With r2SCAN meta-GGA, we obtain for a Ga atom (bonded to 5 O; 3.01 Å from the defect) at interstitial H (charge -1; as H on metal; nearest metals Zn at 1.8 Å, In at 1.9 Å, Zn at 2.9 Å, Ga at 3.0 Å and Zn at 3.2 Å) in amorphous In-Ga-Zn oxide (In:Ga:Zn = 1:1:2) (remark: not checked against measurements; a learned potential made the glass; usually not the lowest form at this charge; without the cell's charged background, about 0.2 eV higher per unit of positive charge; with the core hole its sign may differ) an initial-state Ga 1s binding-energy shift (relative to its element's mean in the defect-free film) of -0.20 eV and an initial-state Ga 1s binding-energy shift (relative to the same atom without the defect) of -0.09 eV. With r2SCAN+rVV10, we obtain for GaMe3 adsorbed on α-cristobalite SiO2(101) with 4.9 Si-CH3 per nm² (molecularly adsorbed at 0.61 per nm²) a shortest nonbonded distance from adsorbate Ga to surface H of 3.07 Å. Calculations on Te_Se in free-standing monolayer penta-PdSe2 with HSE06 hybrid DFT yield a most stable charge with Fermi level in mid gap of 0.00 e and an only stable charge of 0.00 e. With HSE06 hybrid DFT, we obtain for the N-Cu pair (N_O–Cu_i) in baddeleyite-type hafnia (ground-state structure at each charge state q) (remark: not checked against measurements) a relaxation volume (charge 0) of 7.4 Å³, a slope of the formation energy with tensile biaxial strain in the (001) plane (charge 0) of -135 meV/% and a slope of the formation energy with tensile strain under uniaxial stress along [100] (charge 0) of -50 meV/%.